Simulation summary

Cs2K2Na4TeSe3 (Pm, #6) was studied in HSE06 hybrid DFT, where its V/N equals 33.4 Å³/atom. Within r2SCAN meta-GGA, BaN3Cl (P2_1/m, #11) is found to have a V/N of 19.4 Å³/atom. Within N12, ZrTiNbSb (I4/mmm) is found to have a V/N of 18.9 Å³/atom. Within PET-OMat-S (machine-learned potential), TiV3C2AsP (Cm, #8) is found to have a V/N of 11.9 Å³/atom.